Within DD-RSH-CAM, interstitial Au in ZB gallium monoarsenide (remark: a lower state may be missing; this method missed its lab check) is found to have a highest stable charge of 1 e and a lowest stable charge of -1 e. Within RPBE, the Al-terminated θ-CuAl2(110) / 11 atomic planes of Ta-terminated rock-salt TaN(111) / Al-terminated θ-CuAl2(110) junction (lowest layer named first, shared in-plane supercell holding 3:7:3 surface cells, peak strain 2.1%, angle between close-packed rows across the lower interface 17°, across the upper 17°) (remark: the same calculation in r2SCAN missed its lab check; an idealized interface; a lower structure may exist) is found to have a work of adhesion (between the TaN and the upper CuAl2) of 3.06 J/m².